Calculated properties

When NdCr₂B₆ (neodymium chromium boride) in Immm, #71 is calculated with PBE, the incompressibility is 232 GPa.